| compound | symmetry | case | functional | surface energy [J m-2] |
|---|---|---|---|---|
| stannite Cu2ZnSnSe4 | - | (1 1 0) slab | r²SCAN | 0.5 |
| rock-salt GaTe | Fm-3m | (110) surface | r2SCAN+rVV10 | 0.5 |